First-principles data

1. tetragonal NiCeNa₂O₄ (P4₁22): r²SCAN+U shear modulus G 50 GPa, Young's modulus (Y) 129 GPa
2. trigonal Re₃WC₂ (P3m1): r²SCAN shear modulus G 239 GPa, Young's modulus (Y) 598 GPa
3. tetragonal TaHfSi (P4/nmm): r²SCAN shear modulus G 65 GPa, Young's modulus (Y) 174 GPa
4. rhombohedral Zr₂CI₂ (R-3m): r²SCAN+D4 shear modulus G 25 GPa, Young's modulus (Y) 62 GPa
5. tetragonal Ge₄SiO₄Te₂Se₄ (I-4): r²SCAN shear modulus G 10 GPa, Young's modulus (Y) 24 GPa
6. rhombohedral BeAlTiO₆B (R3): r²SCAN+U shear modulus G 128 GPa, Young's modulus (Y) 319 GPa
7. cubic VF₂ (Pa-3): r²SCAN shear modulus G 49 GPa, Young's modulus (Y) 129 GPa
8. cubic CdBiBaKO₆ (F-43m): r²SCAN+rVV10 shear modulus G 41 GPa, Young's modulus (Y) 104 GPa
9. orthorhombic AlCu₃Ti (Cmcm): r²SCAN shear modulus G 63 GPa, Young's modulus (Y) 167 GPa
10. orthorhombic Mn₂Ba₄O₇ (Cmce): r²SCAN shear modulus G 48 GPa, Young's modulus (Y) 123 GPa
11. orthorhombic MnCaSiS₄ (Ama2): r²SCAN shear modulus G 23 GPa, Young's modulus (Y) 59 GPa
12. Ti3O5 (C2/m): r²SCAN+U shear modulus G 58 GPa, Young's modulus (Y) 153 GPa
13. phenacite-type Ge₃N₄: r²SCAN shear modulus G 88 GPa, Young's modulus (Y) 230 GPa; vs experiment: Ge3N4 (γ, spinel, Fd-3m): shear modulus = 141 GPa (nanoindentation)
14. hexagonal Sn₃RhTc₂Pa₃ (P-6): r²SCAN shear modulus G 30 GPa, Young's modulus (Y) 85 GPa
15. trigonal NaCrSe₂O₆ (P3): r²SCAN+U shear modulus G 28.5 GPa, Young's modulus (Y) 69.8 GPa
16. orthorhombic UInBa₂S₆ (Pmn2₁): r²SCAN shear modulus G 24 GPa, Young's modulus (Y) 61 GPa